DFT results

formula	space group	system	method	remark	single stable charge state of the dopant [e]
wurtzite GaN	P63mc	B on Ga's site	HSE06	-	0.00
alpha-GeTe	R3m	vanadium (V, which isn't a vacancy) on Ge's site	r²SCAN+rVV10 with HSE06 band edges	this method missed its lab check	0.00
rhombohedral indium gallium zinc oxide	R3m	gadolinium-on-indium substitution (Gd_In)	r²SCAN with HSE06 band edges	a further charge may be stable	0.00
silicon	-	titanium on a lattice site (Ti_Si)	r²SCAN with HSE06 band edges	this method missed its lab check	0.00
CuAu-ordered GaAlAs₂	P4̄m2	erbium-on-aluminum substitution (Er_Al), ordered alloy	r²SCAN with HSE06 band edges	-	0.00
cubic In₃AlAs₄	P4̄3m	gallium-on-indium substitution (Ga_In), ordered alloy	DD-RSH-CAM	-	0.00
zincblende cadmium sulfide	-	cobalt-on-cadmium substitution (Co_Cd)	HSE06	this method missed its lab check	0.00
2H-MoS2	P63/mmc	interstitial Pd	r²SCAN+rVV10 with HSE06 band edges	a lower state may be missing; a further charge may be stable	0.00
tetragonal GeSi₃	P4̄m2	zirconium-on-silicon substitution (Zr_Si), at the 2g position of the ordered alloy, a site surrounded by 2 Si and 2 Ge atoms at 2.38 Å on average	DD-RSH-CAM	this method missed its lab check	0.00
monoclinic arsenic triselenide	P2₁/c	phosphorus-on-arsenic substitution (P_As), 4e Wyckoff site, 3 Se neighbours, mean distance 2.42 Å	HSE06	-	0.00
gallium phosphide	-	indium-on-gallium substitution (In_Ga)	DD-RSH-CAM	-	0.00
zincblende GeSi	-	carbon-on-germanium substitution (C_Ge)	r²SCAN with HSE06 band edges	-	0.00
gallium arsenide	-	antimony-on-arsenic substitution (Sb_As)	DD-RSH-CAM	-	0.00
zinc-blende InP	F-43m	vanadium (V, which isn't a vacancy) on In's site	HSE06	this method missed its lab check	0.00
germanium	-	interstitial argon atom (Arᵢ)	r²SCAN with HSE06 band edges	a lower state may be missing; this method missed its lab check	0.00
4H-silicon carbide	-	hafnium-on-silicon substitution (Hf_Si), Wyckoff 2a site, 4-fold coordinated by C, mean neighbour distance 1.88 Å	DD-RSH-CAM	-	0.00
c-boron phosphide	-	gallium-on-boron substitution (Ga_B)	HSE06	-	0.00
indium arsenide	-	bismuth-on-arsenic substitution (Bi_As)	r²SCAN+rVV10 with HSE06 band edges	this method missed its lab check	0.00
cuprite (cuprous oxide)	-	potassium-on-copper substitution (K_Cu)	HSE06	-	0.00
aluminum arsenide	-	bismuth-on-arsenic substitution (Bi_As)	r²SCAN with HSE06 band edges	a further charge may be stable	0.00
monoclinic arsenic telluride	-	phosphorus-on-arsenic substitution (P_As), Wyckoff letter i, multiplicity 4, bonded to 3 Te, mean bond length 2.67 Å	DD-RSH-CAM	this method missed its lab check	0.00
indium antimonide	-	aluminum-on-indium substitution (Al_In)	HSE06	this method missed its lab check	0.00
alpha-tellurium dioxide	-	interstitial sodium atom (Naᵢ)	DD-RSH-CAM	the carriers may be the host's own; a lower state may be missing; a further charge may be stable; this method missed its lab check	1
α-tin monoxide	P4/nmm	cobalt-on-tin substitution (Co_Sn)	r²SCAN+rVV10 with HSE06 band edges	this method missed its lab check	0.00
gamma-indium monoselenide	R3m	interstitial oxygen atom (Oᵢ)	DD-RSH-CAM	a further charge may be stable; a lower state may be missing; this method missed its lab check	0.00
monoclinic YAl₃N₄	Cm	indium-on-yttrium substitution (In_Y), ordered alloy	r²SCAN with HSE06 band edges	-	0.00